Computed values

Q: What does r2SCAN+rVV10 give for Sn3SbAs [R-3m]?
A: The E_f is 0.0 eV atom⁻¹.